Computed values

| formula | space group | method | longest distance from Br to its first shell of neighbours [Å] |
|---|---|---|---|
| InBr | Cmcm | DFT-r2SCAN | 3.285 |